| crystal | space group | case | method | result |
|---|---|---|---|---|
| Nb2LiNaO6 | R3, no. 146 | - | GGA-PBEsol | V/N 11.3 Å3/atom |
| Zn5S2Se2Te | Imm2 | (100) surface, 4.0 Å film | r²SCAN | VBM depth below vacuum 5.39 eV |
| ZnWO4 | P2/c | (001) surface, 5.0 Å film | GGA-PBE | surface energy per unit area 0.44 J m-2 |
| CuNi | - | slab model of the (001) surface, about 8 Å thick ({311} on the underlying cubic axes) | DFT-LDA | work function Φ 5.02 eV |